Simulation summary

crystal, system, theory, result
silver–platinum neutral-atom pair in isolation, lowest unrestricted SCF solution located, scalar-relativistic r²SCAN, expectation value of S² (0.9 Å apart) 0.76; expectation value of S² (1 Å apart) 0.76; expectation value of S² (1.1 Å apart) 8.76; expectation value of S² (1.2 Å apart) 2.09; expectation value of S² (1.3 Å apart) 1.10; expectation value of S² (1.4 Å apart) 0.78
sodium–nickel neutral-atom pair in isolation, lowest unrestricted SCF solution located, scalar-relativistic r²SCAN, expectation value of S² (0.15 Å apart) 0.76; expectation value of S² (0.2 Å apart) 0.76; expectation value of S² (0.25 Å apart) 0.76; expectation value of S² (0.3 Å apart) 0.75; expectation value of S² (0.35 Å apart) 0.76; expectation value of S² (0.4 Å apart) 0.76
aluminum–barium neutral-atom pair in isolation, lowest unrestricted SCF solution located, scalar-relativistic r²SCAN, expectation value of S² (0.25 Å apart) 3.75; expectation value of S² (0.3 Å apart) 3.75; expectation value of S² (0.35 Å apart) 3.76; expectation value of S² (0.4 Å apart) 3.76; expectation value of S² (0.45 Å apart) 0.77; expectation value of S² (0.5 Å apart) 3.76
neon–phosphorus neutral-atom pair in isolation, lowest unrestricted SCF solution located, scalar-relativistic r²SCAN, expectation value of S² (0.1 Å apart) 0.75; expectation value of S² (0.125 Å apart) 0.75; expectation value of S² (0.15 Å apart) 0.75; expectation value of S² (0.2 Å apart) 0.75; expectation value of S² (0.25 Å apart) 0.75; expectation value of S² (0.3 Å apart) 0.75
silicon–calcium neutral-atom pair in isolation, lowest unrestricted SCF solution located, scalar-relativistic r²SCAN, expectation value of S² (0.45 Å apart) 0.00; expectation value of S² (0.5 Å apart) 0.00; expectation value of S² (0.6 Å apart) 0.00; expectation value of S² (0.7 Å apart) 0.00; expectation value of S² (0.8 Å apart) 6.04; expectation value of S² (0.9 Å apart) 6.05
chromium–krypton neutral-atom pair in isolation, lowest unrestricted SCF solution located, scalar-relativistic r²SCAN, expectation value of S² (0.25 Å apart) 2.01; expectation value of S² (0.3 Å apart) 2.01; expectation value of S² (0.35 Å apart) 0.56; expectation value of S² (0.4 Å apart) 2.01; expectation value of S² (0.45 Å apart) 2.01; expectation value of S² (0.5 Å apart) 2.04
an isolated pair of neutral Ar and Nb atoms, "lowest electronic state found, spin-unrestricted", scalar-relativistic r²SCAN, expectation value of S² (0.6 Å apart) 3.75; expectation value of S² (0.7 Å apart) 0.75; expectation value of S² (0.8 Å apart) 3.76; expectation value of S² (0.9 Å apart) 3.76; expectation value of S² (1 Å apart) 0.76; expectation value of S² (1.1 Å apart) 8.75
manganese–tungsten neutral-atom pair in isolation, lowest unrestricted SCF solution located, scalar-relativistic r²SCAN, expectation value of S² (0.7 Å apart) 3.75; expectation value of S² (0.8 Å apart) 0.81; expectation value of S² (0.9 Å apart) 0.81; expectation value of S² (1 Å apart) 0.82; expectation value of S² (1.1 Å apart) 0.84; expectation value of S² (1.2 Å apart) 0.84
an isolated pair of neutral F and Se atoms, "lowest electronic state found, spin-unrestricted", scalar-relativistic r²SCAN, expectation value of S² (0.45 Å apart) 0.76; expectation value of S² (0.5 Å apart) 0.76; expectation value of S² (0.6 Å apart) 0.75; expectation value of S² (0.7 Å apart) 0.76; expectation value of S² (0.8 Å apart) 0.76; expectation value of S² (0.9 Å apart) 0.76
beryllium–selenium neutral-atom pair in isolation, lowest unrestricted SCF solution located, scalar-relativistic r²SCAN, expectation value of S² (0.1 Å apart) 2.00; expectation value of S² (0.125 Å apart) 0.35; expectation value of S² (0.15 Å apart) 0.00; expectation value of S² (0.2 Å apart) 0.00; expectation value of S² (0.25 Å apart) 0.00; expectation value of S² (0.3 Å apart) 0.00
argon–tungsten neutral-atom pair in isolation, lowest unrestricted SCF solution located, scalar-relativistic r²SCAN, expectation value of S² (2.2 Å apart) 12.01; expectation value of S² (2.4 Å apart) 12.01; expectation value of S² (2.6 Å apart) 12.01; expectation value of S² (2.8 Å apart) 12.01; expectation value of S² (3 Å apart) 12; expectation value of S² (3.25 Å apart) 12
an isolated pair of neutral F and Br atoms, "lowest electronic state found, spin-unrestricted", scalar-relativistic r²SCAN, expectation value of S² (1.6 Å apart) 0.00
vanadium–strontium neutral-atom pair in isolation, lowest unrestricted SCF solution located, scalar-relativistic r²SCAN, expectation value of S² (2 Å apart) 8.98; expectation value of S² (2.2 Å apart) 9.15; expectation value of S² (2.4 Å apart) 9.24; expectation value of S² (2.6 Å apart) 9.30
aluminum–technetium neutral-atom pair in isolation, lowest unrestricted SCF solution located, scalar-relativistic r²SCAN, expectation value of S² (0.5 Å apart) 0.00; expectation value of S² (0.6 Å apart) 0.00; expectation value of S² (0.7 Å apart) 1.20; expectation value of S² (0.8 Å apart) 0.38; expectation value of S² (0.9 Å apart) 0.00; expectation value of S² (1 Å apart) 0.00
neon–hafnium neutral-atom pair in isolation, lowest unrestricted SCF solution located, scalar-relativistic r²SCAN, expectation value of S² (0.6 Å apart) 0.00; expectation value of S² (0.7 Å apart) 2.00; expectation value of S² (0.8 Å apart) 2.00; expectation value of S² (0.9 Å apart) 1.01; expectation value of S² (1 Å apart) 1.01; expectation value of S² (1.1 Å apart) 1.01
an isolated pair of neutral Ti and In atoms, "lowest electronic state found, spin-unrestricted", scalar-relativistic r²SCAN, expectation value of S² (0.6 Å apart) 3.77; expectation value of S² (0.7 Å apart) 3.77; expectation value of S² (0.8 Å apart) 3.77; expectation value of S² (0.9 Å apart) 3.77; expectation value of S² (1 Å apart) 3.77; expectation value of S² (1.1 Å apart) 8.76
an isolated pair of neutral Cs and La atoms, "lowest electronic state found, spin-unrestricted", scalar-relativistic r²SCAN, expectation value of S² (0.8 Å apart) 6.04; expectation value of S² (0.9 Å apart) 2.01; expectation value of S² (1 Å apart) 2.01; expectation value of S² (1.1 Å apart) 2.01; expectation value of S² (1.2 Å apart) 2.00; expectation value of S² (1.3 Å apart) 6.01
xenon–tantalum neutral-atom pair in isolation, lowest unrestricted SCF solution located, scalar-relativistic r²SCAN, expectation value of S² (2.6 Å apart) 8.76; expectation value of S² (2.8 Å apart) 8.76; expectation value of S² (3 Å apart) 3.79; expectation value of S² (3.25 Å apart) 3.80; expectation value of S² (3.5 Å apart) 3.79
helium–cesium neutral-atom pair in isolation, lowest unrestricted SCF solution located, scalar-relativistic r²SCAN, expectation value of S² (1.4 Å apart) 0.75; expectation value of S² (1.5 Å apart) 0.75; expectation value of S² (1.6 Å apart) 0.75; expectation value of S² (1.8 Å apart) 0.75; expectation value of S² (2 Å apart) 0.75; expectation value of S² (2.2 Å apart) 0.75
argon–iron neutral-atom pair in isolation, lowest unrestricted SCF solution located, scalar-relativistic r²SCAN, expectation value of S² (1.8 Å apart) 6.02; expectation value of S² (2 Å apart) 6.02; expectation value of S² (2.2 Å apart) 6.02; expectation value of S² (2.4 Å apart) 6.02; expectation value of S² (2.6 Å apart) 6.02; expectation value of S² (2.8 Å apart) 6.02
manganese–rhodium neutral-atom pair in isolation, lowest unrestricted SCF solution located, scalar-relativistic r²SCAN, expectation value of S² (2 Å apart) 6.60
zinc–gallium neutral-atom pair in isolation, lowest unrestricted SCF solution located, scalar-relativistic r²SCAN, expectation value of S² (0.25 Å apart) 0.75; expectation value of S² (0.3 Å apart) 0.75; expectation value of S² (0.35 Å apart) 3.75; expectation value of S² (0.4 Å apart) 3.75; expectation value of S² (0.45 Å apart) 0.75; expectation value of S² (0.5 Å apart) 3.75
mercury–lead neutral-atom pair in isolation, lowest unrestricted SCF solution located, scalar-relativistic r²SCAN, expectation value of S² (1.6 Å apart) 2.01; expectation value of S² (1.8 Å apart) 2.01; expectation value of S² (2 Å apart) 2.01; expectation value of S² (2.2 Å apart) 2.01; expectation value of S² (2.4 Å apart) 2.01; expectation value of S² (2.6 Å apart) 2.01
potassium–cadmium neutral-atom pair in isolation, lowest unrestricted SCF solution located, scalar-relativistic r²SCAN, expectation value of S² (3.25 Å apart) 0.76; expectation value of S² (3.5 Å apart) 0.76
fluorine–iridium neutral-atom pair in isolation, lowest unrestricted SCF solution located, scalar-relativistic r²SCAN, expectation value of S² (0.5 Å apart) 2.02; expectation value of S² (0.6 Å apart) 2.04; expectation value of S² (0.7 Å apart) 2.03; expectation value of S² (0.8 Å apart) 2.01; expectation value of S² (0.9 Å apart) 2.00; expectation value of S² (1 Å apart) 2.01
lithium–bismuth neutral-atom pair in isolation, lowest unrestricted SCF solution located, scalar-relativistic r²SCAN, expectation value of S² (0.125 Å apart) 0.00; expectation value of S² (0.15 Å apart) 0.00; expectation value of S² (0.2 Å apart) 0.00; expectation value of S² (0.25 Å apart) 0.00; expectation value of S² (0.3 Å apart) 0.00; expectation value of S² (0.35 Å apart) 0.00
phosphorus–indium neutral-atom pair in isolation, lowest unrestricted SCF solution located, scalar-relativistic r²SCAN, expectation value of S² (1.2 Å apart) 0.00; expectation value of S² (1.3 Å apart) 0.00; expectation value of S² (1.4 Å apart) 0.00; expectation value of S² (1.5 Å apart) 0.00; expectation value of S² (1.6 Å apart) 0.00; expectation value of S² (1.8 Å apart) 0.00
oxygen–ruthenium neutral-atom pair in isolation, lowest unrestricted SCF solution located, scalar-relativistic r²SCAN, expectation value of S² (0.15 Å apart) 2.05; expectation value of S² (0.2 Å apart) 2.00; expectation value of S² (0.25 Å apart) 2.00; expectation value of S² (0.3 Å apart) 2.00; expectation value of S² (0.35 Å apart) 2.00; expectation value of S² (0.4 Å apart) 2.01
an isolated pair of neutral Cl and V atoms, "lowest electronic state found, spin-unrestricted", scalar-relativistic r²SCAN, expectation value of S² (0.2 Å apart) 2.02; expectation value of S² (0.25 Å apart) 0.00; expectation value of S² (0.3 Å apart) 0.00; expectation value of S² (0.35 Å apart) 0.00; expectation value of S² (0.4 Å apart) 2.00; expectation value of S² (0.45 Å apart) 2.01
carbon–technetium neutral-atom pair in isolation, lowest unrestricted SCF solution located, scalar-relativistic r²SCAN, expectation value of S² (0.15 Å apart) 0.75; expectation value of S² (0.2 Å apart) 0.75; expectation value of S² (0.25 Å apart) 0.75; expectation value of S² (0.3 Å apart) 0.75; expectation value of S² (0.35 Å apart) 0.75; expectation value of S² (0.4 Å apart) 0.75
copper–yttrium neutral-atom pair in isolation, lowest unrestricted SCF solution located, scalar-relativistic r²SCAN, expectation value of S² (0.6 Å apart) 6.01; expectation value of S² (0.7 Å apart) 2.02; expectation value of S² (0.8 Å apart) 2.02; expectation value of S² (0.9 Å apart) 2.02; expectation value of S² (1 Å apart) 2.04; expectation value of S² (1.1 Å apart) 2.08
lithium–arsenic neutral-atom pair in isolation, lowest unrestricted SCF solution located, scalar-relativistic r²SCAN, expectation value of S² (0.8 Å apart) 0.00; expectation value of S² (0.9 Å apart) 0.00; expectation value of S² (1 Å apart) 0.00; expectation value of S² (1.1 Å apart) 0.00; expectation value of S² (1.2 Å apart) 0.00; expectation value of S² (1.3 Å apart) 0.00